First-principles data

| crystal | space group | case | method | remark | calculated band gap [eV] | measured |
|---|---|---|---|---|---|---|
| GaMo4S8 | F-43m | on the r2SCAN structure | CAM-B3LYP | - | 3.7 | - |
| olivine-type Tm₂ZnS₄ | - | using the r²SCAN-relaxed structure | CAM-B3LYP | 4f levels left out | 6.2 | band gap = 3.6 eV (olivine type) |